Computed values

## double perovskite MoMgBa2O6, wavelength: 193
HSE06 with independent particles results
absorption coefficient α at λ = 193 nm from the HSE06 band structure: 37.80 per μm
HSE06 high-frequency dielectric constant in the independent-particle approximation: 4.64
constringence from HSE06 hybrid-functional bands: 18.5

## MgTeO4 (space group P21/c), wavelength: 193
HSE06 with independent particles results
absorption coefficient α at λ = 193 nm from the HSE06 band structure: 26.82 per μm
HSE06 high-frequency dielectric constant in the independent-particle approximation: 3.46
constringence from HSE06 hybrid-functional bands: 34.2

## orthorhombic ordered Mg0.5Cd0.5O (space group Pna2_1, no. 33), wavelength: 193
HSE06 with independent particles results
absorption coefficient α at λ = 193 nm from the HSE06 band structure: 27.36 per μm
HSE06 high-frequency dielectric constant in the independent-particle approximation: 3.32
constringence from HSE06 hybrid-functional bands: 13.0